First-principles data

Formula & Case & Functional & Remark & Result \\
\hline
N at the coincidence interface of Ir(111) with β-Si3N4(0001) & one solute atom per 1.60 nm², matched at 25:3 surface cells, rotated by 30°, Si3N4 strained by 3.2% and 3.2% & GGA-PBEsol & the same calculation in r2SCAN missed its lab check; an idealized interface, with no sites tried inside the Si3N4; includes a transfer of charge that parted faces wouldn't have & Rice-Wang strengthening energy per solute atom (positive = strengthening, negative = embrittling), solute remaining on the Si$_3$N$_4$ surface 0.83 eV \\
bare (110) face of tungsten & inhibitor layer of 1-hexyne (bound by BuCCH → C6H9* + ½ H2), 1.48 nm² surface unit cell & optB88-vdW//r2SCAN+rVV10 & r2SCAN+rVV10 missed its lab check on layers' densities and losses & differential adsorption reaction energy per molecule, 0 → 0.7 molecules/nm² (negative = exothermic) -3.69 eV; differential adsorption reaction energy per molecule, 0.7 → 1.3 molecules/nm² (negative = exothermic) -3.81 eV; differential adsorption reaction energy per molecule, 1.3 → 2 molecules/nm² (negative = exothermic) -3.79 eV; differential adsorption reaction energy per molecule, 2 → 2.7 molecules/nm² (negative = exothermic) -4.02 eV; differential adsorption reaction energy per molecule, 2.7 → 3.4 molecules/nm² (negative = exothermic) -3.71 eV; differential adsorption reaction energy per molecule, 3.4 → 4 molecules/nm² (negative = exothermic) -3.42 eV \\